Compound & Symmetry & Case & Method & Remark & Result \\
\hline
Cs2AuMnBr6 (100) surface & I4/mmm & thickness t = 15.4 Å & HISS & - & maximum site-projected spin moment 4.185 Bohr magnetons \\
CuCo2As2O8 & P-1 & - & HISS & - & maximum site-projected spin moment 2.695 Bohr magnetons \\
H2CuSe2O6 & P21/c & - & r2SCAN+rVV10 & not the ground state & maximum site-projected spin moment 0.704 Bohr magnetons \\
AgCoCl3 & Cmc21 & sheet, 2 layers & HSE06+D3 & not the ground state & maximum site-projected spin moment 2.661 Bohr magnetons \\
CuNb2O6 (100) surface & P-1 & thickness t = 10.9 Å & r2SCAN+D3(BJ) & not the ground state & maximum site-projected spin moment 0.690 Bohr magnetons \\
Zr3Fe (110) surface & P4/mmm & thickness t = 4.5 Å & HSE06 & doubtful & maximum site-projected spin moment 2.404 Bohr magnetons \\
PuCl3 & P63/m & - & PBEsol+SOC & - & maximum site-projected spin moment 4.644 Bohr magnetons; maximum magnitude of the site-projected orbital moment 3.409 Bohr magnetons \\
Cs2MnCl6 (110) surface & Fm-3m & thickness t = 10.7 Å & HSE06 & - & maximum site-projected spin moment 3.246 Bohr magnetons \\